Task: estimate the optB88-vdW result for Cr3Si (Pm-3n).
Answer: formation energy per atom -0.27 eV/atom
In experiments on it, the formation enthalpy is -30 kcal/mol, or -0.325 eV/atom (298 K).